1. gallium zinc oxide (amorphous, 5 Ga per 1 Zn), O atom (bonded to 3 Ga; 2.88 Å from the defect) at an O vacancy with one H 4.0 Å away (charge +1; as H on metal; the missing O was bonded to 3 Ga; the metals nearest to the vacant site are Ga at 1.7 Å, Ga at 2.1 Å, Ga at 2.4 Å, Ga at 3.0 Å and Ga at 3.4 Å): HSE06 on r2SCAN geometries (remark: such values missed their lab check; a learned potential made the glass; includes a lasting rearrangement of the glass) oxygen-17 quadrupolar coupling C_Q 5.85 MHz
2. indium gallium oxide (amorphous, 1 In per 2 Ga), O atom (bonded to 1 In and 3 Ga; 3.90 Å from the defect) at an O vacancy (charge 0; the missing O was bonded to 3 In and 1 Ga; nearest metals In at 1.7 Å, Ga at 2.1 Å, In at 2.3 Å, In at 2.4 Å and Ga at 3.0 Å): HSE06 on r2SCAN geometries (remark: such values missed their lab check; a learned potential made the glass) oxygen-17 quadrupolar coupling C_Q 3.44 MHz
3. indium gallium oxide (amorphous, 1 In per 1 Ga), O atom (neighbours Ga at 1.96 Å (which has 5 O), In at 2.11 Å (6 O), In at 2.19 Å (6 O), In at 2.27 Å (5 O); 2.09 Å from the defect) at an O vacancy (charge 0; the missing O was bonded to 2 In and 2 Ga; nearest metals Ga at 1.3 Å, In at 1.9 Å, In at 2.2 Å, Ga at 2.6 Å and Ga at 3.6 Å): LAK on r2SCAN geometries (remark: such values missed their lab check; a learned potential made the glass; the sign means little, as η is near 1) oxygen-17 quadrupolar coupling C_Q -2.83 MHz, EFG asymmetry parameter η 0.96
4. amorphous In-Ga oxide (In:Ga = 2:1), O atom (bonded to 3 In and 1 Ga; 3.97 Å from the defect) at an O vacancy (charge +2; the missing O was bonded to 4 In; nearest metals In at 2.2 Å, In at 2.4 Å, In at 2.6 Å, In at 2.7 Å and In at 3.5 Å): HSE06 on r2SCAN geometries (remark: such values missed their lab check; a learned potential made the glass) oxygen-17 quadrupolar coupling C_Q -1.17 MHz
5. amorphous In-Ga-Zn-O (In:Ga:Zn = 3:2:1), O atom (bonded to 1 In, 1 Ga and 1 Zn at 1.79 to 2.06 Å), defect-free, quenched sample 7: LAK on r2SCAN geometries (remark: such values missed their lab check; a learned potential made the glass) oxygen-17 quadrupolar coupling C_Q 4.57 MHz
6. amorphous In-Ga-Zn-O (In:Ga:Zn = 2:3:1), O atom (bonded to 1 In and 2 Ga; 2.79 Å from the defect) at interstitial H (charge -1; as H on metal; nearest metals In at 1.9 Å, In at 1.9 Å, In at 2.8 Å, Ga at 3.0 Å and Ga at 3.1 Å): HSE06 on r2SCAN geometries (remark: such values missed their lab check; a learned potential made the glass; usually not the lowest form at this charge; includes a lasting rearrangement of the glass) oxygen-17 quadrupolar coupling C_Q 5.75 MHz
7. reduced-density amorphous InGaZnO4 (ρ = 4.75 g cm⁻³), O atom (bonded to 2 Ga and 1 Zn; 2.88 Å from the defect) at an O vacancy with one H 4.3 Å away (charge +1; as H on metal; the missing O was bonded to 2 In and 1 Ga; the metals nearest to the vacant site are Ga at 1.9 Å, In at 2.4 Å, In at 2.9 Å, Zn at 3.3 Å and Zn at 4.0 Å): HSE06 on r2SCAN geometries (remark: such values missed their lab check; a learned potential made the glass) oxygen-17 quadrupolar coupling C_Q 4.72 MHz
8. indium gallium oxide (amorphous, 1 In per 5 Ga), O atom (bonded to 1 In and 2 Ga; 3.09 Å from the defect) at an O vacancy holding two H (charge 0; as two H on metals; the missing O was bonded to 3 Ga; nearest metals Ga at 1.9 Å, Ga at 1.9 Å, Ga at 2.1 Å, Ga at 3.1 Å and Ga at 3.6 Å): DFT-r2SCAN (remark: such values missed their lab check; a learned potential made the glass) oxygen-17 quadrupolar coupling C_Q 4.69 MHz, EFG asymmetry parameter η 0.39